First-principles data

| Formula | Symmetry | Case | Method | Remark | Result |
|---|---|---|---|---|---|
| OH-terminated anatase TiO2(001) (4.7 terminal OH nm⁻²) | - | surface Ti atom (bonded to 5 O, and to O of the adsorbate; 1.6 Å below the adsorbate-free surface's top heavy atom) beside the adsorbed product of the step OH* + HCOOH → O2CH* + H2O, coverage 0.78 per nm² | r2SCAN ΔSCF on r2SCAN+rVV10 geometries | the real surface's full reconstruction is left out; its calibration, in a metal, may not carry over; the product may have lower forms; less sure for a transition metal in a compound | core-level Ti 2p3/2 binding energy (from the vacuum level of the adsorbate-free surface, calibrated to one measured line) 463.62 eV |
| a-InGaZnO (In:Ga:Zn = 3:2:1) | - | O atom (bonded to 2 In and 2 Zn; 3.71 Å from the defect) at an O vacancy holding one H (charge -1; as H on metal; the missing O was bonded to 2 In, 1 Ga and 1 Zn; nearest metals Ga at 1.9 Å, Zn at 2.1 Å, In at 2.2 Å, In at 2.4 Å and In at 3.6 Å) | r2SCAN meta-GGA | such values missed their lab check; a learned potential made the glass; it may ionize in a larger cell; metals trap two of the electrons, and in HSE06 such forms are almost never as stable as charge +1 | quadrupole coupling C_Q of ¹⁷O -1.72 MHz; field-gradient asymmetry η 0.54 |
| wurtzite GaN | P63mc | oxygen incorporated on the nitrogen sublattice adjacent to a hydrogen interstitial defect, net spin 1 μB at charge +1 and 0 μB at charge 0, in a metastable form at charge 0 | r2SCAN meta-GGA | one charge is never the lowest (negative U); the pair isn't bound at some charges; one charge would lose its carrier to a band; from an extrapolated curve; such values missed their lab check | relaxation energy (charge 0, from the geometry of charge +1) 0.46 eV; Huang Rhys factor (charge 0, from the geometry of charge +1) 13 |
| ordered Hf0.5Zr0.5O2 | Pc | tungsten incorporated on the hafnium sublattice adjacent to a vacant oxygen site, polar orthorhombic phase, Hf and Zr in alternate (001) planes, charge -1, spin 1/2, on the O site with 1 Hf and 2 Zr at a mean 2.11 Å, about C1 symmetry, nucleus: O with 1 Hf at 2.06 Å, 1 W at 2.06 Å and 1 Zr at 2.26 Å, 2.06 Å from the atom with the most spin | r2SCAN on HSE06 geometries | this charge is never the stable one; the ground state is unsure | net spin on the atom (in its Voronoi cell) 0.060 electrons |
| HCOO adsorbed on Mo(321) precovered with 6.3 Br per nm² | - | 1.11 nm² cell | optB88-vdW//rev-vdW-DF2 | the same calculation in rev-vdW-DF2 missed its lab check on clean surfaces | formation energy (against H2O(g), CH4(g) and H2(g)) 0.51 eV; change in adsorption energy from the clean surface (positive if weaker) 1.10 eV |
| elementary step AlHBr* → AlH* + Br* on D0₂₃-type ZrAl3(110) with Al termination | - | - | harmonic transition-state theory on r2SCAN+rVV10//rev-vdW-DF2 | the same calculation in rev-vdW-DF2 missed its lab check on barriers | log10 of the forward rate constant in s⁻¹ (200 °C) 10.9; log10 of the forward rate constant in s⁻¹ (300 °C) 11.2; log10 of the forward rate constant in s⁻¹ (400 °C) 11.5; log10 of the backward rate constant in s⁻¹ (300 °C, per site at unit coverages) 9.7 |
| tetragonal BaTiO3 | P4mm | Ca on Ba's site | r2SCAN meta-GGA | the perfect host is probably unstable at 0 K | Bader charge of the Ca atom (defect charge +2) 1.64 e; Bader charge of the Ca atom (defect charge 0) 1.64 e |
| pristine Ir(111) slab | - | band of the in-plane vibration of H bonded to three Ir (the lower in wavenumber of 2 such; one mode per cell) at the reacting site after the step SiHMe3 → SiMe3* + H*, 1.0 nm² cell | DFT (PBEsol) | such values missed their lab check in r2SCAN+rVV10; the product may have lower forms | harmonic wavenumber 665 cm-1 |
| CoSi | P213 | free-standing 1.35 nm diameter [110] nanowire, 84 atoms per repeat, as Co42Si42 | r2SCAN meta-GGA | magnetic here, unlike the bulk, perhaps spuriously | mean change in bond length on relaxing from the ideal cut -0.4 %; largest distance between nuclei across the wire 12.9 Å |
| a-InGaZnO (In:Ga:Zn = 1:3:2) | - | O atom (bonded to 1 In, 2 Ga and 1 Zn at 1.83 to 2.33 Å), defect-free, quenched sample 8 | r2SCAN meta-GGA | such values missed their lab check; a learned potential made the glass | quadrupole coupling C_Q of ¹⁷O 2.10 MHz; field-gradient asymmetry η 0.29 |
| zinc-blende AlAs | F-43m | Al on As's site, net spin 2 μB at charge +2 and 3 μB at charge +1 | r2SCAN meta-GGA | one charge is never the lowest (negative U); one charge would lose its carrier to a band; from an extrapolated curve; such barriers missed their lab check, and real ones can be far lower | classical capture barrier from the configuration-coordinate curves (electron capture at charge +2) 0.72 eV |
| the reaction Ni(Me-amd)* → Ni* + Me-amd* on Si-terminated NiSi2(111) precovered with 5.2 Cl per nm² | - | 1.15 nm² cell, Me-amd: N,N'-dimethylacetamidinate | optB88-vdW//rev-vdW-DF2 | the same calculation in rev-vdW-DF2 missed its lab check on clean surfaces' barriers | activation barrier from the adsorbed reactant 1.50 eV; reverse activation barrier from the separately adsorbed products 1.56 eV |